Relaxed structures from a DFT study of interstitial B at the coincidence interface of tetragonal MoSi2(110) with N-terminated wurtzite AlN(000-1)

They can include metastable forms and reference structures, such as a clean host or a free molecule. Learned potentials proposed many of the starting structures, and made any amorphous part.

A slab (Al36BMo27N36Si54, net moment 6.1 μB), relaxed in r2SCAN with the first 30 atoms held:
154
Lattice="9.0347 0 0 4.4959 7.8367 0 0 0 37.78" pbc="T T F"
N 1.298 1.207 13.974
N 8.833 3.816 14.021
N 7.306 6.453 14.024
N 4.281 1.218 14.091
N 7.326 1.229 14.098
N 2.79 3.796 14.084
N 5.795 3.817 14.109
N 4.314 6.432 14.093
N 10.301 6.428 14.138
Al 2.757 0.34 14.695
Al 8.858 0.356 14.735
Al 10.304 2.911 14.682
Al 5.811 0.359 14.801
Al 4.296 2.95 14.805
Al 7.338 2.995 14.759
Al 8.756 5.531 14.757
Al 5.85 5.563 14.759
Al 11.84 5.551 14.793
Si 12.154 7.495 17.202
Mo 0.936 0.997 17.265
Si 7.702 2.291 17.278
Si 9.954 3.616 17.256
Mo 7.682 4.904 17.3
Si 5.426 6.222 17.276
Si 9.951 6.218 17.268
Si 7.698 7.517 17.259
Mo 5.437 1.001 17.413
Si 3.211 2.314 17.371
Si 5.39 3.575 17.36
Mo 3.178 4.898 17.41
N 5.815 0.337 6.5
N 10.325 2.952 6.505
N 5.798 5.563 6.502
N 4.301 2.95 6.748
N 7.311 2.95 6.75
N 11.822 5.565 6.749
N 2.804 0.339 6.754
N 8.823 0.337 6.755
N 8.813 5.565 6.752
Al 4.383 1.169 7.102
Al 7.246 1.169 7.107
Al 1.295 1.293 7.095
Al 2.726 3.784 7.099
Al 8.888 3.782 7.097
Al 5.806 3.906 7.101
Al 4.364 6.392 7.105
Al 7.233 6.392 7.099
Al 10.318 6.519 7.108
N 1.294 1.206 9.038
N 4.314 1.214 9.042
N 7.317 1.212 9.047
N 2.803 3.83 9.04
N 5.807 3.82 9.04
N 8.812 3.826 9.038
N 4.29 6.432 9.046
N 7.308 6.433 9.039
N 10.322 6.437 9.048
Al 2.809 0.339 9.621
Al 8.819 0.335 9.634
Al 4.303 2.952 9.643
Al 7.31 2.951 9.641
Al 10.327 2.956 9.615
Al 5.799 5.561 9.637
Al 8.817 5.567 9.637
Al 5.815 0.338 9.658
Al 11.822 5.565 9.658
N 2.812 0.34 11.526
N 8.813 0.332 11.546
N 10.33 2.957 11.522
N 8.819 5.568 11.546
N 5.814 0.336 11.581
N 4.303 2.951 11.559
N 7.306 2.951 11.557
N 5.797 5.557 11.553
N 11.819 5.565 11.581
Al 1.296 1.209 12.087
Al 8.822 3.825 12.129
Al 7.309 6.438 12.132
Al 4.303 1.213 12.171
Al 7.32 1.215 12.182
Al 2.796 3.818 12.166
Al 5.803 3.821 12.177
Al 4.298 6.434 12.18
Al 10.311 6.432 12.21
Si 4.323 0.34 19.537
Si 8.852 0.348 19.478
Si 2.034 1.633 19.532
Si 6.562 1.638 19.538
Mo 8.826 2.95 19.546
Si 6.575 4.263 19.534
Si 11.088 4.262 19.536
Si 4.292 5.558 19.536
Si 8.803 5.553 19.5
Mo 6.556 6.869 19.546
Mo 4.304 2.947 19.616
Mo 11.078 6.871 19.57
Mo 0.923 0.989 21.815
Mo 5.443 0.99 21.833
Si 3.185 2.299 21.811
Si 7.712 2.302 21.796
Si 5.428 3.599 21.815
Si 9.94 3.597 21.798
Mo 3.175 4.91 21.831
Mo 7.695 4.911 21.818
Si 5.442 6.225 21.799
Si 9.96 6.223 21.794
Si 7.671 7.512 21.802
Si 12.191 7.515 21.791
Si 4.324 0.343 24.071
Si 8.845 0.342 24.068
Si 2.04 1.634 24.066
Si 6.559 1.633 24.064
Mo 8.83 2.945 24.084
Mo 4.303 2.957 24.081
Si 6.582 4.267 24.059
Si 11.09 4.263 24.062
Si 4.29 5.561 24.068
Si 8.811 5.558 24.063
Mo 6.555 6.872 24.087
Mo 11.078 6.863 24.084
Mo 5.439 0.99 26.323
Si 3.183 2.294 26.328
Si 7.697 2.292 26.322
Si 5.43 3.59 26.284
Si 9.936 3.59 26.342
Mo 7.694 4.92 26.33
Si 9.955 6.231 26.326
Si 12.195 7.521 26.343
Mo 0.927 0.984 26.366
Mo 3.181 4.906 26.368
Si 5.456 6.23 26.353
Si 7.679 7.523 26.375
Mo 4.302 2.947 28.547
Mo 8.788 2.954 28.531
Si 6.576 4.2 28.508
Si 4.373 5.471 28.533
Mo 11.067 6.889 28.549
Si 4.373 0.279 28.645
Si 8.844 0.371 28.607
Si 2.055 1.667 28.607
Si 6.499 1.694 28.602
Si 10.988 4.329 28.581
Si 8.822 5.577 28.596
Mo 6.605 6.826 28.645
B 7.441 4.872 30.347
Si 7.492 1.114 30.639
Mo 4.111 6.618 30.617
Mo 2.989 3.462 30.688
Si 5.334 4.363 30.707
Si 3.437 0.893 30.754
Mo 0.965 1.356 30.771
Si 10.859 5.693 30.789
Si 9.216 3.789 30.989
Si 6.52 6.705 31.252

A slab (Al36BMo27N36Si54, net moment 6.1 μB), relaxed in r2SCAN with the first 30 atoms held:
154
Lattice="9.0347 0 0 4.4959 7.8367 0 0 0 37.78" pbc="T T F"
N 1.298 1.207 13.974
N 8.833 3.816 14.021
N 7.306 6.453 14.024
N 4.281 1.218 14.091
N 7.326 1.229 14.098
N 2.79 3.796 14.084
N 5.795 3.817 14.109
N 4.314 6.432 14.093
N 10.301 6.428 14.138
Al 2.757 0.34 14.695
Al 8.858 0.356 14.735
Al 10.304 2.911 14.682
Al 5.811 0.359 14.801
Al 4.296 2.95 14.805
Al 7.338 2.995 14.759
Al 8.756 5.531 14.757
Al 5.85 5.563 14.759
Al 11.84 5.551 14.793
Si 12.154 7.495 17.202
Mo 0.936 0.997 17.265
Si 7.702 2.291 17.278
Si 9.954 3.616 17.256
Mo 7.682 4.904 17.3
Si 5.426 6.222 17.276
Si 9.951 6.218 17.268
Si 7.698 7.517 17.259
Mo 5.437 1.001 17.413
Si 3.211 2.314 17.371
Si 5.39 3.575 17.36
Mo 3.178 4.898 17.41
N 5.815 0.337 6.5
N 10.325 2.952 6.506
N 5.798 5.564 6.503
N 4.301 2.95 6.748
N 11.822 5.565 6.749
N 2.804 0.339 6.754
N 8.823 0.337 6.755
N 7.311 2.95 6.75
N 8.813 5.565 6.752
Al 4.383 1.169 7.102
Al 7.246 1.169 7.107
Al 1.295 1.293 7.096
Al 2.726 3.784 7.1
Al 8.888 3.782 7.097
Al 5.806 3.906 7.101
Al 4.364 6.392 7.106
Al 7.233 6.392 7.099
Al 10.318 6.519 7.108
N 1.294 1.206 9.038
N 4.314 1.214 9.042
N 7.317 1.212 9.047
N 2.803 3.83 9.041
N 5.807 3.82 9.04
N 8.812 3.826 9.039
N 4.29 6.432 9.046
N 7.308 6.433 9.039
N 10.322 6.437 9.048
Al 2.809 0.339 9.621
Al 8.819 0.335 9.634
Al 4.303 2.952 9.643
Al 7.31 2.951 9.641
Al 10.327 2.956 9.615
Al 5.799 5.561 9.637
Al 8.817 5.567 9.637
Al 5.815 0.338 9.658
Al 11.822 5.565 9.658
N 2.812 0.34 11.526
N 8.813 0.332 11.546
N 10.33 2.957 11.522
N 8.819 5.568 11.546
N 5.814 0.336 11.581
N 4.303 2.951 11.559
N 7.306 2.951 11.557
N 5.797 5.557 11.554
N 11.819 5.565 11.582
Al 1.296 1.209 12.087
Al 8.822 3.825 12.13
Al 7.309 6.438 12.132
Al 4.303 1.213 12.172
Al 7.32 1.215 12.183
Al 2.796 3.818 12.166
Al 5.803 3.821 12.177
Al 4.298 6.434 12.18
Al 10.311 6.432 12.21
Si 4.323 0.34 19.537
Si 8.852 0.348 19.479
Si 2.034 1.633 19.532
Si 6.562 1.637 19.537
Mo 8.827 2.95 19.545
Si 6.576 4.263 19.535
Si 11.088 4.262 19.535
Si 4.291 5.557 19.536
Si 8.803 5.553 19.5
Mo 6.556 6.868 19.546
Mo 4.305 2.947 19.616
Mo 11.078 6.871 19.571
Mo 0.923 0.989 21.815
Mo 5.442 0.99 21.832
Si 3.186 2.3 21.812
Si 7.713 2.303 21.794
Si 5.43 3.6 21.816
Si 9.943 3.598 21.796
Mo 3.175 4.91 21.831
Mo 7.696 4.91 21.821
Si 5.441 6.223 21.797
Si 9.959 6.222 21.795
Si 7.67 7.51 21.801
Si 12.189 7.513 21.794
Si 4.323 0.339 24.061
Si 8.842 0.335 24.066
Si 2.039 1.633 24.062
Si 6.561 1.634 24.052
Mo 8.835 2.945 24.078
Mo 4.308 2.953 24.086
Si 6.584 4.269 24.072
Si 11.093 4.265 24.065
Si 4.293 5.56 24.069
Si 8.811 5.557 24.074
Mo 6.552 6.87 24.084
Mo 11.075 6.865 24.089
Mo 5.439 0.989 26.323
Si 3.185 2.303 26.317
Si 7.723 2.311 26.281
Si 5.447 3.606 26.312
Si 9.944 3.596 26.339
Mo 7.692 4.916 26.345
Si 7.653 7.495 26.331
Si 12.193 7.515 26.347
Mo 0.92 0.972 26.366
Mo 3.181 4.916 26.358
Si 5.443 6.21 26.38
Si 9.95 6.221 26.376
Si 4.284 0.27 28.521
Si 6.574 1.755 28.453
Mo 4.325 2.905 28.503
Mo 8.839 2.971 28.535
Si 8.834 0.407 28.638
Si 2.103 1.639 28.564
Si 11.057 4.296 28.558
Si 4.301 5.444 28.61
Mo 11.015 6.96 28.598
Si 6.64 4.232 28.659
Si 8.815 5.572 28.734
Mo 6.54 6.841 28.663
B 5.447 1.097 30.085
Mo 1.068 1.398 30.744
Mo 3.234 4.082 30.722
Mo 4.122 6.732 30.694
Si 7.381 0.999 30.753
Si 3.659 1.662 30.82
Si 9.749 3.896 30.791
Si 5.838 4.882 30.833
Si 10.723 6.109 30.996
Si 6.656 7.076 31.249

A slab (Al36BMo27N36Si54, net moment 6.1 μB), relaxed in r2SCAN with the first 30 atoms held:
154
Lattice="9.0347 0 0 4.4959 7.8367 0 0 0 37.78" pbc="T T F"
N 1.298 1.207 13.974
N 8.833 3.816 14.021
N 7.306 6.453 14.024
N 4.281 1.218 14.091
N 7.326 1.229 14.098
N 2.79 3.796 14.084
N 5.795 3.817 14.109
N 4.314 6.432 14.093
N 10.301 6.428 14.138
Al 2.757 0.34 14.695
Al 8.858 0.356 14.735
Al 10.304 2.911 14.682
Al 5.811 0.359 14.801
Al 4.296 2.95 14.805
Al 7.338 2.995 14.759
Al 8.756 5.531 14.757
Al 5.85 5.563 14.759
Al 11.84 5.551 14.793
Si 12.154 7.495 17.202
Mo 0.936 0.997 17.265
Si 7.702 2.291 17.278
Si 9.954 3.616 17.256
Mo 7.682 4.904 17.3
Si 5.426 6.222 17.276
Si 9.951 6.218 17.268
Si 7.698 7.517 17.259
Mo 5.437 1.001 17.413
Si 3.211 2.314 17.371
Si 5.39 3.575 17.36
Mo 3.178 4.898 17.41
N 5.815 0.337 6.5
N 10.325 2.952 6.505
N 5.798 5.563 6.503
N 4.301 2.95 6.748
N 7.311 2.95 6.75
N 11.822 5.565 6.749
N 2.804 0.339 6.754
N 8.823 0.337 6.755
N 8.813 5.565 6.752
Al 4.383 1.169 7.102
Al 7.246 1.169 7.107
Al 1.295 1.293 7.095
Al 2.726 3.784 7.099
Al 8.888 3.782 7.097
Al 5.806 3.905 7.101
Al 4.364 6.392 7.106
Al 7.234 6.392 7.1
Al 10.318 6.519 7.108
N 1.294 1.206 9.038
N 4.314 1.214 9.042
N 7.317 1.212 9.047
N 2.803 3.83 9.041
N 5.806 3.82 9.041
N 8.812 3.826 9.038
N 4.29 6.432 9.046
N 7.308 6.433 9.04
N 10.322 6.437 9.048
Al 2.809 0.339 9.621
Al 8.819 0.335 9.634
Al 4.303 2.952 9.643
Al 7.31 2.951 9.641
Al 10.327 2.956 9.615
Al 5.799 5.561 9.638
Al 8.817 5.566 9.637
Al 5.815 0.338 9.658
Al 11.822 5.565 9.658
N 2.812 0.34 11.526
N 8.813 0.332 11.546
N 10.33 2.957 11.522
N 8.819 5.568 11.546
N 5.814 0.336 11.582
N 4.303 2.951 11.559
N 7.306 2.951 11.557
N 5.797 5.557 11.554
N 11.819 5.565 11.582
Al 1.296 1.209 12.088
Al 8.822 3.824 12.129
Al 7.309 6.438 12.132
Al 4.303 1.213 12.172
Al 7.32 1.215 12.183
Al 2.796 3.818 12.166
Al 5.803 3.821 12.177
Al 4.298 6.434 12.18
Al 10.311 6.432 12.21
Si 4.323 0.341 19.538
Si 8.851 0.349 19.477
Si 2.034 1.633 19.532
Si 6.56 1.637 19.537
Mo 8.825 2.95 19.547
Si 6.574 4.264 19.533
Si 11.087 4.262 19.534
Si 4.291 5.558 19.534
Si 8.802 5.554 19.5
Mo 6.557 6.87 19.547
Mo 4.304 2.948 19.616
Mo 11.077 6.871 19.571
Mo 0.922 0.99 21.817
Mo 5.441 0.991 21.835
Si 3.187 2.3 21.812
Si 7.708 2.301 21.79
Si 5.43 3.6 21.818
Si 9.937 3.597 21.796
Mo 3.176 4.911 21.829
Mo 7.693 4.911 21.821
Si 5.444 6.228 21.793
Si 9.959 6.225 21.793
Si 7.672 7.514 21.807
Si 12.19 7.516 21.794
Si 11.093 4.265 24.046
Si 4.302 5.568 24.047
Si 4.327 0.344 24.084
Si 8.842 0.342 24.073
Si 2.039 1.631 24.064
Si 6.557 1.634 24.067
Mo 8.822 2.942 24.075
Mo 4.308 2.956 24.088
Si 6.58 4.272 24.077
Si 8.804 5.561 24.059
Mo 6.557 6.88 24.09
Mo 11.076 6.866 24.088
Si 3.189 2.294 26.33
Si 5.443 3.593 26.316
Si 9.902 3.581 26.252
Mo 3.197 4.922 26.313
Mo 7.684 4.92 26.335
Si 9.941 6.228 26.344
Si 12.183 7.524 26.346
Mo 0.917 0.975 26.372
Mo 5.439 0.982 26.354
Si 7.692 2.296 26.358
Si 5.453 6.229 26.377
Si 7.666 7.51 26.386
Si 11.008 4.261 28.254
Mo 8.839 2.984 28.536
Si 4.357 0.335 28.625
Si 2.088 1.641 28.617
Mo 4.327 2.926 28.571
Si 6.595 4.234 28.574
Si 4.356 5.444 28.578
Mo 11.067 6.828 28.599
Si 8.84 0.427 28.668
Si 6.528 1.678 28.677
Mo 6.541 6.842 28.691
Si 8.779 5.577 28.757
Mo 11.104 4.164 30.57
Mo 3.829 6.663 30.602
Mo 1.047 1.357 30.789
Si 7.61 1.521 30.781
Si 3.415 2.073 30.843
Si 4.533 4.274 30.844
B 7.913 5.864 30.75
Si 8.657 3.902 30.924
Si 9.971 6.319 30.93
Si 6.309 6.907 31.248

A slab (Al36BMo27N36Si54, net moment 6.1 μB), relaxed in r2SCAN with the first 30 atoms held:
154
Lattice="9.0347 0 0 4.4959 7.8367 0 0 0 37.78" pbc="T T F"
N 1.298 1.207 13.974
N 8.833 3.816 14.021
N 7.306 6.453 14.024
N 4.281 1.218 14.091
N 7.326 1.229 14.098
N 2.79 3.796 14.084
N 5.795 3.817 14.109
N 4.314 6.432 14.093
N 10.301 6.428 14.138
Al 2.757 0.34 14.695
Al 8.858 0.356 14.735
Al 10.304 2.911 14.682
Al 5.811 0.359 14.801
Al 4.296 2.95 14.805
Al 7.338 2.995 14.759
Al 8.756 5.531 14.757
Al 5.85 5.563 14.759
Al 11.84 5.551 14.793
Si 12.154 7.495 17.202
Mo 0.936 0.997 17.265
Si 7.702 2.291 17.278
Si 9.954 3.616 17.256
Mo 7.682 4.904 17.3
Si 5.426 6.222 17.276
Si 9.951 6.218 17.268
Si 7.698 7.517 17.259
Mo 5.437 1.001 17.413
Si 3.211 2.314 17.371
Si 5.39 3.575 17.36
Mo 3.178 4.898 17.41
N 5.815 0.337 6.499
N 10.325 2.952 6.505
N 5.798 5.563 6.502
N 4.301 2.95 6.748
N 7.311 2.95 6.75
N 11.822 5.565 6.749
N 2.804 0.339 6.754
N 8.823 0.337 6.755
N 8.813 5.565 6.752
Al 4.383 1.169 7.102
Al 7.246 1.169 7.107
Al 1.295 1.293 7.095
Al 2.726 3.784 7.099
Al 8.888 3.782 7.097
Al 5.806 3.906 7.101
Al 4.364 6.392 7.105
Al 7.233 6.392 7.099
Al 10.318 6.52 7.108
N 1.294 1.206 9.038
N 4.314 1.214 9.041
N 7.317 1.212 9.046
N 2.803 3.83 9.041
N 5.807 3.82 9.04
N 8.812 3.826 9.038
N 4.29 6.432 9.046
N 7.308 6.433 9.039
N 10.322 6.437 9.047
Al 2.809 0.339 9.621
Al 8.819 0.335 9.634
Al 4.303 2.952 9.643
Al 7.31 2.951 9.641
Al 10.327 2.956 9.615
Al 5.799 5.561 9.637
Al 8.817 5.567 9.637
Al 5.815 0.338 9.658
Al 11.822 5.565 9.658
N 2.812 0.34 11.526
N 8.813 0.332 11.546
N 10.33 2.957 11.522
N 8.819 5.568 11.546
N 5.814 0.336 11.581
N 4.303 2.951 11.559
N 7.306 2.951 11.557
N 5.797 5.557 11.553
N 11.819 5.565 11.581
Al 1.296 1.209 12.087
Al 8.822 3.825 12.129
Al 7.309 6.438 12.132
Al 4.303 1.213 12.171
Al 7.32 1.215 12.182
Al 2.796 3.818 12.166
Al 5.803 3.821 12.177
Al 4.298 6.434 12.18
Al 10.311 6.432 12.21
Si 4.323 0.34 19.537
Si 8.852 0.348 19.478
Si 2.034 1.633 19.532
Si 6.562 1.638 19.537
Mo 8.826 2.95 19.545
Si 6.575 4.263 19.534
Si 11.087 4.262 19.536
Si 4.291 5.558 19.536
Si 8.802 5.553 19.5
Mo 6.556 6.869 19.545
Mo 4.304 2.948 19.616
Mo 11.078 6.871 19.569
Mo 0.923 0.99 21.813
Mo 5.443 0.99 21.831
Si 3.186 2.301 21.812
Si 7.713 2.303 21.794
Si 5.429 3.6 21.816
Si 9.94 3.598 21.799
Mo 3.174 4.911 21.83
Mo 7.695 4.91 21.819
Si 5.441 6.224 21.799
Si 9.959 6.223 21.794
Si 7.67 7.511 21.802
Si 12.19 7.514 21.791
Si 4.327 0.344 24.068
Si 8.841 0.338 24.062
Si 2.037 1.632 24.059
Si 6.563 1.639 24.058
Mo 8.83 2.944 24.084
Mo 4.306 2.958 24.081
Si 6.582 4.267 24.069
Si 11.091 4.264 24.063
Si 4.291 5.56 24.074
Si 8.809 5.555 24.069
Mo 6.552 6.87 24.084
Mo 11.076 6.863 24.081
Mo 5.443 1 26.31
Si 3.181 2.303 26.302
Si 7.702 2.295 26.335
Si 5.444 3.609 26.318
Si 9.941 3.588 26.335
Mo 7.69 4.918 26.342
Si 9.953 6.227 26.345
Si 7.667 7.501 26.342
Si 12.189 7.522 26.34
Mo 0.925 0.966 26.354
Mo 3.183 4.907 26.363
Si 5.451 6.21 26.373
Si 4.339 0.374 28.488
Si 2.074 1.646 28.541
Mo 4.284 2.943 28.533
Mo 8.837 2.957 28.53
Mo 11.038 6.92 28.538
Si 8.845 0.379 28.621
Si 6.517 1.735 28.648
Si 11.012 4.326 28.591
Si 4.316 5.476 28.599
Si 8.83 5.522 28.619
Si 6.63 4.21 28.664
Mo 6.603 6.847 28.683
B 8.78 7.094 30.274
Si 7.553 1.218 30.687
Mo 1.078 1.293 30.722
Si 3.621 1.312 30.681
Mo 3.262 3.829 30.676
Mo 4.016 6.685 30.665
Si 9.753 3.739 30.826
Si 5.74 4.84 30.831
Si 10.581 6.103 30.961
Si 6.69 6.992 31.287

A slab (Al36BMo27N36Si54, net moment 6.1 μB), relaxed in r2SCAN with the first 30 atoms held:
154
Lattice="9.0347 0 0 4.4959 7.8367 0 0 0 37.78" pbc="T T F"
N 1.298 1.207 13.974
N 8.833 3.816 14.021
N 7.306 6.453 14.024
N 4.281 1.218 14.091
N 7.326 1.229 14.098
N 2.79 3.796 14.084
N 5.795 3.817 14.109
N 4.314 6.432 14.093
N 10.301 6.428 14.138
Al 2.757 0.34 14.695
Al 8.858 0.356 14.735
Al 10.304 2.911 14.682
Al 5.811 0.359 14.801
Al 4.296 2.95 14.805
Al 7.338 2.995 14.759
Al 8.756 5.531 14.757
Al 5.85 5.563 14.759
Al 11.84 5.551 14.793
Si 12.154 7.495 17.202
Mo 0.936 0.997 17.265
Si 7.702 2.291 17.278
Si 9.954 3.616 17.256
Mo 7.682 4.904 17.3
Si 5.426 6.222 17.276
Si 9.951 6.218 17.268
Si 7.698 7.517 17.259
Mo 5.437 1.001 17.413
Si 3.211 2.314 17.371
Si 5.39 3.575 17.36
Mo 3.178 4.898 17.41
N 5.815 0.337 6.499
N 10.325 2.952 6.505
N 5.798 5.564 6.502
N 4.301 2.95 6.748
N 7.311 2.95 6.75
N 11.822 5.565 6.749
N 2.804 0.339 6.754
N 8.824 0.337 6.755
N 8.813 5.565 6.752
Al 4.383 1.169 7.102
Al 7.246 1.169 7.107
Al 1.295 1.293 7.095
Al 2.726 3.784 7.099
Al 8.888 3.782 7.097
Al 5.806 3.906 7.101
Al 4.364 6.392 7.105
Al 7.234 6.392 7.099
Al 10.318 6.52 7.108
N 1.294 1.206 9.038
N 4.314 1.214 9.042
N 7.317 1.212 9.046
N 2.803 3.83 9.04
N 5.807 3.821 9.04
N 8.812 3.826 9.038
N 4.29 6.433 9.046
N 7.308 6.433 9.039
N 10.322 6.437 9.047
Al 2.809 0.339 9.621
Al 8.82 0.335 9.634
Al 4.304 2.952 9.643
Al 7.31 2.951 9.641
Al 10.327 2.956 9.615
Al 5.799 5.561 9.637
Al 8.817 5.567 9.637
Al 5.815 0.338 9.658
Al 11.822 5.565 9.658
N 2.812 0.34 11.526
N 8.813 0.332 11.546
N 10.33 2.957 11.522
N 8.819 5.568 11.546
N 5.814 0.336 11.581
N 4.303 2.951 11.559
N 7.306 2.951 11.557
N 5.797 5.558 11.554
N 11.819 5.565 11.581
Al 1.296 1.209 12.087
Al 8.822 3.825 12.129
Al 7.309 6.438 12.132
Al 4.303 1.213 12.171
Al 7.32 1.215 12.182
Al 2.796 3.818 12.166
Al 5.803 3.821 12.177
Al 4.298 6.434 12.18
Al 10.311 6.432 12.21
Si 4.323 0.34 19.539
Si 8.851 0.348 19.479
Si 2.035 1.634 19.532
Si 6.562 1.638 19.539
Mo 8.826 2.95 19.543
Si 6.575 4.263 19.536
Si 11.087 4.262 19.537
Si 4.292 5.558 19.537
Si 8.803 5.553 19.502
Mo 6.556 6.869 19.542
Mo 4.305 2.948 19.613
Mo 11.077 6.871 19.568
Mo 0.922 0.989 21.807
Mo 5.442 0.99 21.828
Si 3.187 2.301 21.812
Si 7.71 2.302 21.798
Si 5.431 3.6 21.816
Si 9.94 3.599 21.798
Mo 3.175 4.91 21.826
Mo 7.695 4.911 21.816
Si 5.441 6.224 21.8
Si 9.958 6.222 21.799
Si 7.673 7.511 21.802
Si 12.188 7.513 21.793
Si 2.043 1.634 24.05
Si 4.325 0.338 24.077
Si 8.84 0.337 24.052
Si 6.553 1.631 24.072
Mo 8.827 2.945 24.07
Mo 4.309 2.952 24.078
Si 6.58 4.268 24.07
Si 11.093 4.267 24.07
Si 4.294 5.558 24.071
Si 8.808 5.559 24.078
Mo 6.555 6.873 24.075
Mo 11.071 6.864 24.081
Mo 0.92 0.994 26.315
Si 3.2 2.292 26.298
Si 7.699 2.303 26.297
Si 5.437 3.595 26.34
Si 9.942 3.615 26.32
Mo 3.178 4.925 26.345
Mo 7.694 4.913 26.332
Si 12.178 7.503 26.334
Mo 5.452 0.969 26.351
Si 5.447 6.213 26.352
Si 9.957 6.222 26.394
Si 7.69 7.515 26.384
Si 2.032 1.707 28.444
Si 8.791 0.41 28.479
Mo 4.267 2.938 28.495
Mo 8.828 2.972 28.512
Si 6.52 1.703 28.576
Si 6.627 4.204 28.615
Si 11.057 4.29 28.584
Si 4.363 5.46 28.631
Mo 6.589 6.811 28.555
Si 8.802 5.569 28.686
Mo 11.126 6.877 28.694
Si 4.331 0.258 28.806
B 9.466 1.412 30.208
Mo 4.638 7.071 30.587
Mo 2.719 1.173 30.661
Si 10.232 3.207 30.655
Si 7.055 0.787 30.77
Mo 3.333 4.384 30.752
Si 5.905 4.77 30.831
Si 4.979 2.281 30.894
Si 7.293 6.612 31.099
Si 11.131 6.413 31.279

A slab (Al36Mo27N36Si54, net moment 6.3 μB), relaxed in r2SCAN with the first 30 atoms held:
153
Lattice="9.0347 0 0 4.4959 7.8367 0 0 0 37.78" pbc="T T F"
N 1.298 1.207 13.974
N 8.833 3.816 14.021
N 7.306 6.453 14.024
N 4.281 1.218 14.091
N 7.326 1.229 14.098
N 2.79 3.796 14.084
N 5.795 3.817 14.109
N 4.314 6.432 14.093
N 10.301 6.428 14.138
Al 2.757 0.34 14.695
Al 8.858 0.356 14.735
Al 10.304 2.911 14.682
Al 5.811 0.359 14.801
Al 4.296 2.95 14.805
Al 7.338 2.995 14.759
Al 8.756 5.531 14.757
Al 5.85 5.563 14.759
Al 11.84 5.551 14.793
Si 12.154 7.495 17.202
Mo 0.936 0.997 17.265
Si 7.702 2.291 17.278
Si 9.954 3.616 17.256
Mo 7.682 4.904 17.3
Si 5.426 6.222 17.276
Si 9.951 6.218 17.268
Si 7.698 7.517 17.259
Mo 5.437 1.001 17.413
Si 3.211 2.314 17.371
Si 5.39 3.575 17.36
Mo 3.178 4.898 17.41
N 5.815 0.338 6.5
N 10.326 2.952 6.505
N 5.798 5.564 6.502
N 4.302 2.95 6.749
N 7.312 2.95 6.75
N 11.822 5.565 6.749
N 2.804 0.339 6.754
N 8.824 0.337 6.755
N 8.813 5.565 6.752
Al 4.383 1.169 7.102
Al 7.246 1.169 7.107
Al 1.295 1.293 7.095
Al 2.726 3.784 7.099
Al 8.888 3.782 7.097
Al 5.806 3.906 7.101
Al 4.364 6.392 7.106
Al 7.234 6.392 7.099
Al 10.319 6.52 7.108
N 1.294 1.206 9.038
N 4.314 1.214 9.042
N 7.317 1.212 9.047
N 2.803 3.83 9.041
N 5.807 3.821 9.04
N 8.812 3.826 9.038
N 4.29 6.433 9.046
N 7.308 6.433 9.039
N 10.322 6.437 9.048
Al 2.809 0.339 9.621
Al 8.82 0.335 9.634
Al 4.304 2.952 9.643
Al 7.31 2.951 9.641
Al 10.327 2.956 9.615
Al 5.799 5.561 9.637
Al 8.817 5.567 9.637
Al 5.815 0.338 9.658
Al 11.822 5.565 9.658
N 2.812 0.34 11.526
N 8.813 0.332 11.546
N 10.33 2.957 11.522
N 8.819 5.568 11.546
N 5.814 0.336 11.581
N 4.303 2.951 11.559
N 7.306 2.951 11.557
N 5.797 5.558 11.554
N 11.819 5.566 11.582
Al 1.296 1.209 12.087
Al 8.822 3.825 12.13
Al 7.309 6.438 12.133
Al 4.303 1.213 12.171
Al 7.32 1.215 12.183
Al 2.796 3.818 12.166
Al 5.803 3.821 12.177
Al 4.298 6.434 12.18
Al 10.311 6.432 12.21
Si 4.323 0.34 19.539
Si 8.851 0.348 19.48
Si 2.036 1.633 19.533
Si 6.562 1.638 19.539
Mo 8.826 2.95 19.542
Si 6.574 4.263 19.536
Si 11.088 4.262 19.537
Si 4.293 5.558 19.537
Si 8.803 5.554 19.502
Mo 6.556 6.869 19.541
Mo 4.304 2.948 19.613
Mo 11.078 6.871 19.567
Mo 0.922 0.989 21.808
Mo 5.442 0.99 21.827
Si 3.185 2.3 21.814
Si 7.71 2.301 21.797
Si 5.429 3.6 21.816
Si 9.941 3.599 21.796
Mo 3.175 4.911 21.825
Mo 7.696 4.911 21.812
Si 5.442 6.225 21.803
Si 9.96 6.224 21.8
Si 7.673 7.513 21.804
Si 12.19 7.515 21.794
Si 4.322 0.342 24.081
Si 8.841 0.338 24.062
Si 2.041 1.632 24.065
Si 6.553 1.631 24.068
Mo 8.828 2.944 24.064
Mo 4.308 2.951 24.077
Si 6.578 4.267 24.06
Si 11.095 4.266 24.064
Si 4.295 5.563 24.073
Si 8.811 5.561 24.067
Mo 6.556 6.874 24.074
Mo 11.075 6.87 24.08
Mo 0.932 0.978 26.337
Si 3.191 2.296 26.324
Si 7.7 2.298 26.288
Si 5.437 3.6 26.323
Si 9.948 3.607 26.309
Mo 3.178 4.923 26.334
Mo 7.69 4.922 26.308
Mo 5.444 0.97 26.351
Si 5.449 6.221 26.354
Si 9.962 6.224 26.36
Si 7.687 7.508 26.399
Si 12.194 7.513 26.379
Si 2.009 1.668 28.512
Mo 4.294 2.96 28.496
Mo 8.818 2.996 28.454
Si 8.781 0.467 28.61
Si 6.54 1.718 28.551
Si 6.641 4.224 28.578
Si 11.043 4.291 28.574
Si 4.352 5.483 28.592
Si 8.812 5.559 28.583
Mo 6.571 6.81 28.622
Mo 11.101 6.855 28.657
Si 4.362 0.226 28.76
Si 10.3 2.92 30.499
Mo 3.006 1.175 30.638
Mo 4.492 6.982 30.623
Si 7.06 0.744 30.743
Mo 3.352 4.38 30.697
Si 5.882 4.79 30.839
Si 5.149 2.359 30.888
Si 11.015 6.317 31.201
Si 6.968 6.745 31.343
